Calculated properties

harmonic transition-state theory on r2SCAN+rVV10//rev-vdW-DF2 gives cleavage of adsorbed cyclo[CH(SiH2)CHCHCHCH] into adsorbed cyclopentadienyl and adsorbed SiH2 on the mixed Si/Ti-terminated Ti5Si3(0001) surface (remark: the same calculation in rev-vdW-DF2 missed its lab check on barriers; run without spin, with rev-vdW-DF2's change with spin added; the program warned about an electronic state) a log10 of the rate constant of the forward reaction in s⁻¹ at 200 °C of 9.7, a log10 of the rate constant of the forward reaction in s⁻¹ at 300 °C of 10.2, a log10 of the rate constant of the forward reaction in s⁻¹ at 400 °C of 10.6 and a lg(k_rev/s⁻¹) at 300 °C, site-normalised, unit coverages of 1.7.
PBEsol (partly with r2SCAN force constants) + T-matrix and Boltzmann transport predicts that copper at an interstitial site (Cu_i) in elemental silicon (Si) (1 × 10²⁰ cm⁻³ neutral defects, each with 1 unpaired spin) (remark: the same calculation in r2SCAN missed its lab check; leaves out scattering by the defect's spin or reorientation; sensitive to a small gap between the defect's levels) has a relative reduction in κph (300 K) of 51 % and a 300 K thermal resistivity rise due to defects of 7.8 m K/kW.
optB86b-vdW on r2SCAN geometries gives vacancy-mediated scandium diffusion in hafnium(III) nitride (HfN) [Fm-3m] (substituting for Hf, as a complex with a vacant Hf site) (remark: not checked against measurements; activation energies built on it missed their lab check) a migration barrier in all three dimensions of 4.71 eV and a highest transition-state energy among the impurity hops, referenced to the ground-state impurity–vacancy complex of 3.99 eV.
ωB97X-D3(BJ) gives the transition state of the gas-phase oxidative addition Mo(EtCp)2 + CH3OH → MoH(CH3O)(EtCp)2 (singlet path) a bond-breaking O···H distance of 1.30 Å, a Mayer bond order for the O-H bond being cleaved of 0.36, a Mo···O separation in the nascent bond of 2.22 Å, a Mayer bond index for the forming Mo-O bond of 0.36, a Mo···H separation in the nascent bond of 1.75 Å and a Mayer bond index for the forming Mo-H bond of 0.50.
DD-r2SCAN gives osmium substituting for tin (Os_Sn) in rutile tin(IV) oxide [P42/mnm] (ground-state configuration in each charge state) (remark: not checked against measurements) a relaxation volume at charge +1, Fermi level at the top of the valence band of -4.3 Å3 and a V_rel (q = +1, EF = CBM) of 4.4 Å3.
rev-vdW-DF2//r2SCAN+rVV10 predicts that the etch step (*N)SiF3 + HF(g) → *NH + SiF4(g) (HF breaking the last Si-N back bond, with a neighbouring group of the surface as the proton's relay; once the site has reacted with 2 HF) on amorphous Si3N4 functionalized with NH2 (4.3/nm²) and NH (4.3/nm²) (Si site, reactant r(Si-F) = 1.57, 1.58, 1.59 Å and r(Si-N) = 1.68 Å, rupture of the 1.68 Å bond, A_cell = 1.16 nm²) (remark: not checked against measurements; one patch of a glass that a learned potential made; one site of one small amorphous model; the reference surface relaxed to a lower form; the surface is metastable, as it has a lower form) has an adsorption energy of the pre-reaction complex (negative if exothermic) of -0.80 eV and a rxn energy (sep. reactants → sep. products, best site found) of -0.80 eV.
r2SCAN+rVV10 gives the reaction Ti-O + NH3 → Ti-NH2 + H-O of one molecule with one Ti-O bond in SrTiO3 (amorphous) (at one 1.77 Å bond of the attacked TiO5 unit, selected for low transition-state energy, the leaving O bound to 1 Ti and 3 Sr at 91°, 100° and 147° from the bond) (remark: barely checked against measurements; a learned potential made the glass; other bonds change too; probably about 0.2 eV too low, to judge by coupled cluster on molecules; the search is unsure in glasses with a metal; the attacked bond doesn't fully break) a reaction barrier measured from the free molecule and the empty glass of 0.48 eV.
r2SCAN-D4//ωB97X-D3(BJ) gives the gas-phase abstraction Pt(CH3)2(cod) + Br → Pt(CH2)(CH3)(cod) + HBr (cod: 1,5-cyclooctadiene) (remark: the same calculation in ωB97M-V missed its lab check on activation energies; the saddle lies below the separated products) a ΔH‡ (298 K, doublet path, vs. separated reactants) of -17.2 kJ/mol.
rev-vdW-DF2 gives an ordered monolayer of the alcohol C12H26O (R-OH → RO* + H*, R = dodecyl, H* on a surface anion) on uncoated beta-Ga2O3(010) (surface density 4.37 molecules per nm², 3 in each cell) a number of gauche dihedrals in the tail chains of 0 per cell, an average number of molecule–surface bonds of 1.33 per molecule and an average distance from the adsorbate's O to the surface Ga atoms it is bonded to of 1.92 Å.
ωB97X-D3(BJ) gives the gas-phase silylation reaction YCl3 + SiH2Cl2 → Y(SiHCl2)Cl2 + HCl a reacting Y-Cl bond length in reactant 1 of 2.43 Å, a Mayer bond order of the reacting Y-Cl bond in the first reactant of 1.02, a Hirshfeld atomic charge on yttrium in reactant 1 of 0.87 e, a R_H–Si (reacting bond in reactant 2) of 1.47 Å and a Mayer bond order of the reacting H-Si bond in the second reactant of 0.94.
ωB97M-V/C-PCM//B3LYP-D4 predicts that the aqueous cleavage of the Si-H bond of Si(OSiH3)(SiH3)2-H (a cluster model of silicon's native oxide) by HF2⁻ with NH4⁺ (3 further explicit waters, etchant at 1 mol/L, its parts already together, associative path) (remark: this method missed its lab check) has a Gibbs free energy of the reactant complex relative to the separated reactants at 25 °C of 38.0 kJ/mol, a G_rel of the 1st TS (Si–F formation with 2-fold H transfer, 25 °C, separated reactants as reference) of 49.0 kJ/mol, a G(adduct intermediate) − G(separated reactants) at 25 °C of 42.3 kJ/mol, a relative Gibbs energy of TS2 (Si-H cleavage and H transfer, 25 °C, separated reactants = 0) of 71.2 kJ/mol and a G_rel of the product complex (25 °C, reference: infinitely separated reactants) of -69.4 kJ/mol.
hybrid DFT (HSE06) gives Sc on Ge's site in α-quartz GeO2 [P3121] (remark: not converged with the cell's size; less sure for a partly filled d or f shell; the host's gap may be too narrow; not checked against measurements) a transition level (3+/+) above Ev of 1.45 eV and a transition level (3+/+) below Ec of 4.14 eV.
LC-ωPBE-D3(BJ)/SMD//B3LYP-D4 predicts that the conversion of H2O and Si(OH)3(CH2SiF3) to Si(OH)3(CH3) and SiF3(OH) in an aqueous medium (solutes in molecular (undissociated) form, 1 M in pure water, implicit solvation only) (remark: checked against only a few measurements) has a ΔG of reaction (25 °C) of -77.4 kJ/mol.
ωB97X-D3(BJ) predicts that the ligand-exchange pathway from HfHI3 + AlH3 to HfH2I2 + AlH2I in the gas phase has a reacting Hf-I bond length in reactant 1 of 2.64 Å, a Mayer bond order of the reacting Hf-I bond in the first reactant of 1.23, a Hirshfeld atomic charge on hafnium in reactant 1 of 0.46 e, a R_Al–H (reacting bond in reactant 2) of 1.59 Å, a Mayer bond order of the reacting Al-H bond in the second reactant of 0.95 and a q(Al) (Hirshfeld, second reactant) of 0.49 e.
rev-vdW-DF2 with HSE06 band edges predicts that interstitial H in luzonite Ga3AlAs4 [P-43m] (an ordered alloy, with the pure elements as reservoirs) (remark: a lower state may be missing; not checked against measurements) has a formation energy for EF in the middle of the band gap of 1.39 eV and a favored charge state for the Fermi level at the gap center of -1 e.
r2SCAN on r2SCAN+rVV10 geometries predicts that a surface O atom (bonded to Si, and to Si of the adsorbate; 0.3 Å below the adsorbate-free surface's top heavy atom; one of 2 alike) beside the adsorbed product of the step O-H* + O-SiF3* → (O)2SiF2* + HF (earlier: SiF4 binds at O-H and loses F as HF) on OH-terminated amorphous SiO2 (4.1 OH nm⁻²) (surface coverage 0.69 nm⁻²) (remark: one small patch, and a learned potential made the glass; the surface is metastable, as it has a lower form; the product may have lower forms) has a ground-state partial charge on O from Bader analysis of -1.60 e, an atoms-in-molecules (AIM) charge on O with the core vacancy present and its charge counted of -0.88 e and a highest minus lowest initial-state O 1s core-level shift (CLS) among like atoms of 0.17 eV.
optB86b-vdW predicts that AbbA–BccB–CbbC–BccB-stacked 4L GaSe (sites labeled bottom to top, uppercase for anions and lowercase for cations) (remark: not checked against measurements) has a change in average atomic-site electrostatic potential from layer 1 to layer 2 (numbered from the bottom up) of -13.8 mV, a change in average atomic-site electrostatic potential from layer 2 to layer 3 (numbered from the bottom up) of -0.1 mV and a change in average atomic-site electrostatic potential from layer 3 to layer 4 (numbered from the bottom up) of -10.9 mV.
ωB97M-V//ωB97X-D3(BJ) gives the gas-phase dissociation NiH(dmamp)⁻ → NiH⁻ + dmamp (dmamp: 1-dimethylamino-2-methyl-2-propoxo) (remark: not checked against measurements; a ground state's spin is unsure) a reaction energy for dissociation at 0 K of 4.13 eV.
r2SCAN+rVV10 gives a surface Co atom (bonded to 9 Co, and to Si and Br of the adsorbate; 0.2 Å above the adsorbate-free surface's top heavy atom) beside reacted SiBr4 (split into BrSi (on Co) and 3 × Br (on Co)) on clean Co(0001) surface (surface coverage 1.19 nm⁻²) (remark: other products may be lower) a Co-Co bond length (min) of 2.44 Å, an upper end of the Co–Co bond-length range of 2.58 Å, an interatomic distance of the Co-Si bond (substrate to adsorbate) of 2.49 Å and an interatomic distance of the Co-Br bond (substrate to adsorbate) of 2.52 Å.
DFT (r2SCAN) gives an O atom (bonded to 1 In, 1 Ga and 2 Zn; 3.03 Å from the defect) at an O vacancy with one H 3.7 Å away (charge +1; as H on metal; the missing O was bonded to 3 In and 2 Zn; the metals nearest to the vacant site are Zn at 2.2 Å, In at 2.2 Å, In at 2.3 Å, In at 2.5 Å and Zn at 2.5 Å) in amorphous In-Ga-Zn oxide (In:Ga:Zn = 2:1:3) (remark: not checked against measurements; a learned potential made the glass; without the cell's charged background, about 0.2 eV higher per unit of positive charge; with the core hole its sign may differ) an initial-state O 1s core-level binding energy shift relative to the O average in the defect-free film of -0.76 eV and an initial-state O 1s core-level binding energy shift relative to the same atom in the defect-free structure of -0.07 eV.
r2SCAN on HSE06 geometries gives a nitrogen–vacancy defect pair (N_O–v_Y) in cubic yttrium sesquioxide [Ia-3] (charge 0, spin 1, on the Y site with 6 O at a mean 2.28 Å, about C1 symmetry, nucleus: Y with 6 O at 2.18 to 2.63 Å, 3.42 Å from the atom with the most spin, mean of 2 alike) a site spin magnetisation (Voronoi-cell integration) of 0.009 electrons.
G0W0@ωB97X-D3(BJ)//ωB97X-D3(BJ) gives gaseous Zn(OH)(hfac) (name: (hexafluoroacetylacetonato)(hydroxo)zinc) (remark: not checked against measurements) a binding energy of the occupied level numbered 26 from the HOMO, degenerate sets counted once of 24.3 eV, a binding energy of the occupied level numbered 27 from the HOMO, degenerate sets counted once of 25.2 eV, a binding energy of the occupied level numbered 28 from the HOMO, degenerate sets counted once of 26.2 eV, a binding energy of the occupied level numbered 29 from the HOMO, degenerate sets counted once of 29.7 eV, a binding energy of the occupied level numbered 30 from the HOMO, degenerate sets counted once of 33.4 eV and a binding energy of the occupied level numbered 31 from the HOMO, degenerate sets counted once of 38.7 eV.
HSE06 (relaxed in HSE06) + transition-state theory with r2SCAN prefactors predicts that amorphous indium gallium zinc oxide (In:Ga:Zn = 1:2:1 in atomic ratio) with interstitial hydrogen (average over samples) (remark: a learned potential made the glass; the activation energy is too high, to judge by measurements) has a log10 D_eff [cm²/s] (T = 100 °C, EF = CBM, trapping at q = -1) of -17.9, a log10 D_eff [cm²/s] (T = 200 °C, EF = CBM, trapping at q = -1) of -14.4, a log10 D_eff [cm²/s] (T = 300 °C, EF = CBM, trapping at q = -1) of -12.2 and a log10 D_eff [cm²/s] (T = 400 °C, EF = CBM, trapping at q = -1) of -10.6.
hybrid DFT (HSE06) gives manganese substituting for boron (Mn_B) in c-boron nitride (charge +1, spin 1/2, about D2d symmetry, nucleus: Mn with 4 N at 1.75 Å, part of the defect and with the most spin) (remark: not checked against measurements) a ⁵⁵Mn quadrupole coupling constant CQ of 98.2 MHz and an electric field gradient asymmetry parameter of 0.00.